Computed values

Crystal, Space group, Case, Functional, Remark, Density of states within about 0.4 eV of the Fermi energy [states/eV per atom]
Mo3Al8, #12, "neutral Mo vacancy (11-fold site), simulation box of 33 atoms", r2SCAN, -, 0.252
SnPb2CGe2, P3m1, "P substituting for Ge (next to 4 Pb), 25% P", r2SCAN, -, 0.277
ZnAg3, #194, "Cu atom occupying a Zn lattice site, Cu doping level: 16.7%", PBEsol, doubtful, 0.258
TaTiC2, #123, "neutral C vacancy (next to 4 Ta and 2 Ti), simulation box of 32 atoms", PBE, -, 0.287
ZrTa6C7, #12, "N atom occupying a C lattice site (site 4 of 4), 1 out of 21", r2SCAN, -, 0.290
elemental iron, #63, with +1.5% equibiaxial strain applied parallel to (10-10), PBE, doubtful, 1.432
tin monocarbide, #156, -, PBE, -, 0.109
ThPtPb, #189, -, PBEsol, -, 0.732